Calculated properties

| Compound | Space group | Case | Method | Remark | Result |
|---|---|---|---|---|---|
| Zn₃In₂₀SnO₃₂ | P-43m | - | r2SCAN+rVV10 | - | net magnetization 0.00 μ_B/atom |
| CuAuO₃ | Cc | - | HSE06 | - | computed band gap 1.78 eV |
| Ba4Ir3O10 | Cmce | - | r2SCAN | - | TDDFT absorption depth at 30.4 nm 18.2 nm; TDDFT absorption depth at 58.4 nm 5.4 nm; TD-DFT reflectivity R at λ = 30.4 nm 1.64 %; TD-DFT reflectivity R at λ = 58.4 nm 13.8 % |
| HfTa4Ru | P4mm | - | r2SCAN | - | enthalpy of formation -0.22 eV per atom |
| W₄Re₈Al₈Si₁₅Bi₄Sb | I4/mmm | gap: HSE06, wavelength: 365, period: 100, width: 30, height: 150 | r2SCAN, with independent particles | - | refractive index n of the film at 365 nm 4.02; 365 nm k value of the film 1.71 |
| SrOsRhP2 | I-4m2 | - | r2SCAN | - | volumetric mass density 7.84 g/cm³; signed distance to the hull of all other phases (positive above) -30 meV per atom; cohesive energy (E_coh) 5.37 eV per atom; N(E_F) 0.29 per eV per atom |
| tricopper silicide (Cu₃Si) | Pmmn | - | r2SCAN | - | volumetric mass density 7.80 g/cm³; signed distance to the hull of all other phases (positive above) 12 meV per atom; N(E_F) 0.24 per eV per atom |
| ScSbSe₃ | R3m | - | r2SCAN+rVV10 | - | B_0 38 GPa |
| cesium lead fluoride (CsPbF₃) | P4mm | - | HSE06 with spin-orbit coupling | - | HSE06 k-linear spin-splitting coefficient at the CBM 1.40 eV Å; HSE06 overall share of conduction-band-edge spins along a single axis 50 %; direct–fundamental bandgap difference ΔE_g in HSE06 with SOC 0.01 eV; overall uniaxial spin fraction at the valence band maximum in HSE06 50 %; valence-band-edge valley splitting calculated with HSE06 0.000 meV; Rashba contribution to the spin texture at the conduction band edge (HSE06) 100 % |
| BaCu₂O₄ | Cmmm | temperature: 900, bands: hse06, carriers: electrons, doping: 19 | r2SCAN's bands fitted to HSE06's (with spin-orbit coupling) | - | E_g used (HSE06+SOC) 2.67 eV |
| KMgSb (001) | P4/nmm | - | r2SCAN+rVV10 | - | surface energy per unit area 0.22 J/m^2 |
| MoO(SO₄) | P4/n | temperature: 300 | Boltzmann equation in the hybrid HSE06 | without scattering by spins | direction-averaged lattice thermal conductivity κ_lat at 300 K from the HSE06 phonon BTE 14.10 W m⁻¹ K⁻¹; HSE06 lattice thermal conductivity along the least conductive direction at 300 K 10.75 W m⁻¹ K⁻¹; ratio of the largest to the smallest principal lattice thermal conductivity at 300 K calculated with the HSE06 hybrid functional 1.5 |